First-principles data

[r2SCAN+rVV10] bare W(110), reaction HfCl4 → HfCl3* + Cl* at a full inhibitor layer of bis(dimethylamino)dimethylsilane (bound by SiMe2(NMe2)2 → SiC4H12N* + C2H6N*; 1.3 per nm²), less one molecule per cell,, 1.48 nm² cell: Bader charge on the reacting W atom in the transition state = -0.01 e, Bader charge on the reacting Hf atom in the transition state = 1.83 e, Bader charge on the reacting Cl atom in the transition state = -0.68 e